Computed values

According to r²SCAN shifted to the HSE06 gap, K3ReO4 (I-42m) has a refractive index at 589 nm (across c) of 1.93 and a refractive index at 589 nm (along c) of 1.80.
At the r²SCAN shifted to the HSE06 gap level, Na2YCuF8 (P-1) shows a refractive index at 589 nm (at 49° from b) of 1.39, a refractive index at 589 nm (at 40° from a) of 1.58 and a refractive index at 589 nm (at 46° from c) of 1.63.
At the r²SCAN+rVV10 shifted to the HSE06 gap level, Na2AgBr2Cl (I4/mmm) shows a refractive index at 589 nm (across c) of 1.84 and a refractive index at 589 nm (along c) of 1.87.
At the r²SCAN shifted to the HSE06 gap level, Ca3AlN3 (Cmce) shows a refractive index at 589 nm (along a) of 2.33, a refractive index at 589 nm (along b) of 2.32 and a refractive index at 589 nm (along c) of 2.29.
According to r²SCAN shifted to the HSE06 gap, TlCuHfSeS2 (Cmcm) has a refractive index at 589 nm (along a) of 3.15, a refractive index at 589 nm (along b) of 3.18 and a refractive index at 589 nm (along c) of 3.57.
According to r²SCAN+rVV10 shifted to the HSE06 gap, C13H9IN2O2 (P-1) has a refractive index at 589 nm (at 63° from b) of 1.74, a refractive index at 589 nm (at 31° from b) of 2.03 and a refractive index at 589 nm (at 22° from c) of 2.29.
According to r²SCAN shifted to the HSE06 gap, Ca2AcNbN4 (Pmn2_1) has a refractive index at 589 nm (along a) of 2.49, a refractive index at 589 nm (along b) of 2.45 and a refractive index at 589 nm (along c) of 2.45.
According to r²SCAN+U shifted to the HSE06 gap, Yb2CoFeO6 (C2/m) has a refractive index at 589 nm (at 7° from c) of 2.25, a refractive index at 589 nm (along b) of 2.28 and a refractive index at 589 nm (nearly perpendicular to the bc plane) of 2.33.